When thallium pyrovanadate in P$\bar{3}$m1, #164 is calculated with DFT (r2SCAN), the computed band gap is 2.7 eV.